Computed values

Calculations on the point defect Sn_Al in Al7BN8 (Cm, #8) (chemically ordered alloy, 4b site, 4 N neighbors, mean bond length 1.90 Å) with DD-RSH-CAM yield a d_min(Sn–N), q = +1 of 1.99 Å, a displacement of Sn from the lattice site in charge state +1 of 0.03 Å, a d_min(Sn–N), q = 0 of 2.05 Å, a displacement of Sn from the lattice site in charge state 0 of 0.19 Å, a d_min(Sn–N), q = -1 of 2.10 Å and a displacement of Sn from the lattice site in charge state -1 of 0.30 Å.
With r2SCAN, we obtain for the point defect Sn_Si in alpha-trisilicon tetranitride (Wyckoff 6c, CN = 4 (N), d_avg = 1.74 Å) (remark: this charge state isn't settled) a d_min(Sn–N), q = +1 of 1.94 Å and a displacement of Sn from the lattice site in charge state +1 of 0.15 Å.